We ran LAK ΔSCF on r2SCAN geometries on an O atom (neighbours Zn at 2.13 Å (which has 4 O), In at 2.16 Å (5 O), In at 2.16 Å (4 O), In at 2.28 Å (5 O); 2.83 Å from the defect) at an O vacancy (charge +2; the missing O was bonded to 3 In; nearest metals In at 2.2 Å, In at 2.3 Å, In at 2.4 Å, Zn at 2.8 Å and Ga at 3.4 Å) in InGaZnO4 quenched into the amorphous state at 3 K ps⁻¹ (remark: not checked against measurements; a learned potential made the glass; includes a lasting rearrangement of the glass; without the cell's charged background, about 0.2 eV higher per unit of positive charge) and found that its O 1s XPS binding energy shift vs. the mean over O atoms in the defect-free film is 0.75 eV.